Simulation summary

According to DFT (PBEsol), the (11-20) surface of Rh3Cu in P-6m2 (4.0 Å film) has an electronic density of states near the Fermi level (within about 0.2 eV) of 1.625 states/eV per atom. According to DFT (PBEsol), Pb substituting for Sb in Sr4SbTe3 in Pm-3m (1 in 4) has an energy of substitution of 1.0 eV. According to DFT (PBEsol), CaP4 in P21/c (remark: doubtful: the gap is so narrow that the bands may be inverted) has a me* of 0.72 m₀. According to DFT (PBEsol), FePd4 in I4/m has a net magnetic moment μ of 0.9 μB per atom. According to hybrid DFT (HSE06), the point defect W_Zr in tetragonal zirconium monosulfide (ZrS) in I4_1md, No. 109 (sublattice concentration 1/18) (remark: doubtful: it includes the strain energy of another functional's geometry) has an energy of substitution of 4.9 eV. According to DFT (r2SCAN), the point defect V_Fe^0 (site 1 of 3) in orthorhombic Fe5Pt6Ni in Cmmm, No. 65 (36-site supercell) has an average outward displacement of the defect's nearest neighbors of -0.028 Å and a largest host-atom relaxation distance of 0.122 Å. At the DFT (r2SCAN) level, a (10-10) slab of hexagonal magnesium sulphide (MgS) in P6_3mc, No. 186 (thickness t = 6.9 Å) shows an ionization energy of 6.9 eV. According to DFT (PBEsol), the point defect Co_Ag in trigonal RbKAg2Te2 in P-3m1, No. 164 (sublattice concentration 1/8) (remark: doubtful: the run may have ended in a false, metastable or unconverged electronic or spin state) has an energy of substitution of 1.9 eV. According to DFT (r2SCAN), tetragonal Pt9NiSi5 in I-4m2, No. 119 has an electronic density of states near the Fermi level (within about 0.4 eV) of 0.304 states/eV per atom. At the DFT (r2SCAN) level, the (110) tetragonal Nb2WCrC2 surface in P4mm, No. 99 (thickness t = 8.9 Å) shows a work function of 4.4 eV. At the DFT (PBEsol) level, the (010) surface of ZrCuSn in Pnma (6.5 Å film) shows a calculated bandgap energy of 0.0 eV. At the MACE-MPA-0 (machine-learned potential) level, the (11-20) rhombohedral CuCoS2 surface in R-3m, No. 166 (thickness t = 8.3 Å) shows a surface formation energy of 0.7 J/m^2. According to DFT (r2SCAN), Co substituting for Pd (site 4 of 5) in ScZr3Pd12 in P4/mmm (1 in 24) has an electronic density of states near the Fermi level (within about 0.4 eV) of 0.149 states/eV per atom, a degree of spin polarisation around EF of -45.27 %, a total magnetization of the cell of 1.348 μB and a maximum site-projected spin moment of 1.645 μB. According to PET-OMat-S (machine-learned potential), the (10-10) trigonal Mo2CoNi2Si4 surface in P-3m1, No. 164 (thickness t = 6.5 Å) has a surface formation energy of 1.8 J/m^2. According to GW (G0W0@r2SCAN), the point defect Te_Cl (site 1 of 2) in rhombohedral KNa2YCl6 in R3, No. 146 (sublattice concentration 1/18) (remark: doubtful) has a calculated width of the largest electronic gap close to EF of 3.062 eV. According to hybrid DFT (HSE06), a sheet of rhombohedral AlSiTe in R-3m, No. 166 (1L) (remark: doubtful: it includes the strain energy of another functional's geometry) has a formation enthalpy of -0.3 eV atom⁻¹. At the DFT (r2SCAN) level, the point defect Al_Pt in tetragonal Ta5VPt2 in P-4m2, No. 115 (sublattice concentration 1/8) shows an electronic density of states near the Fermi level (within about 0.4 eV) of 0.788 states/eV per atom, a degree of spin polarisation around EF of 9.77 %, a total magnetization of the cell of 3.596 μB and a maximum site-projected spin moment of 1.158 μB. At the hybrid DFT (HSE06) level, the point defect V_O^0 (next to 1 Hf and 2 Sn) in tetragonal HfSnO4 in I-4m2, No. 119 (30-site supercell, all Δμ = 0 relative to the elemental phases) (remark: doubtful: it includes the strain energy of another functional's geometry) shows an E_form of 4.7 eV. At the hybrid DFT (HSE06) level, the (110) surface of La2FeGe4 in Amm2 (7.6 Å film) shows an electronic density of states near the Fermi level (within about 0.2 eV) of 0.250 states/eV per atom, a degree of spin polarisation around EF of -10.06 % and a maximum site-projected spin moment of 2.809 μB. At the DFT (r2SCAN) level, the (100) surface of V3Rh7 in C2/m (13.3 Å film) shows an electronic density of states near the Fermi level (within about 0.2 eV) of 0.855 states/eV per atom. According to MS-B86bl, the point defect Ir_Si in β-trisilicon tetranitride in P6_3/m, No. 176 (sublattice concentration 1/18) has a calculated energy of the lowest unoccupied state relative to the highest occupied state of 0.569 eV. At the r2SCAN+SOC level, the point defect Pt_In^0 in tetragonal Pt9In2Bi in P4/mmm, No. 123 (24-site supercell, all Δμ = 0 relative to the elemental phases) (remark: doubtful: it includes the strain energy of another functional's geometry) shows an E_form of 2.3 eV. According to MACE-MPA-0 (machine-learned potential), a neutral O interstitial in LiYS2 in I41/amd (32-atom cell, from the pure elements) has an E_form of -1.3 eV. According to PET-OMAD-S (machine-learned potential), the (110) cubic VMo surface in Fd-3m, No. 227 (thickness t = 12.9 Å) has a surface formation energy of 2.9 J/m^2. At the HISS level, the (001) monoclinic In2Al surface in C2/c, No. 15 (thickness t = 6.7 Å) shows a calculated bandgap energy of 0.0 eV. According to hybrid DFT (HSE06), the (001) surface of BaTeSe2 in C2/c (14.4 Å film) has an ionization energy of 5.4 eV. At the HSE12 level, the (11-20) trigonal Al2AsSb surface in P3m1, No. 156 (thickness t = 6.3 Å) shows a calculated smallest valence-to-conduction band gap at the same k-point of 1.522 eV. At the HISS level, the (010) orthorhombic IrSn4 surface in Ccce, No. 68 (thickness t = 23.0 Å) (remark: doubtful) shows an electronic density of states near the Fermi level (within about 0.2 eV) of 0.275 states/eV per atom. At the PBEsol+D3 level, a neutral As vacancy (site 3 of 5) in InGa4As5 in Cm (30-atom cell, from the pure elements) (remark: doubtful: it includes the strain energy of another functional's geometry) shows an E_form of 3.1 eV. At the DFT (r2SCAN) level, Ti substituting for Ca in cubic CaSiO3 perovskite in Pm-3m (1 in 8) shows a total magnetization of the cell of 2 μB and a maximum site-projected spin moment of 1.705 μB. According to SOGGA11, the point defect In_Ga in cubic Rh7Ga in Fm-3m, No. 225 (sublattice concentration 1/4) has an electronic density of states near the Fermi level (within about 0.4 eV) of 1.109 states/eV per atom. At the PBEsol+SOC level, Se substituting for Ni in BaNiO3 in P63mc (1 in 6) shows a total magnetization of the cell of 1.998 μB, a maximum site-projected spin moment of 1.388 μB and a max. abs. orbital moment on a single atom of 0.094 μB.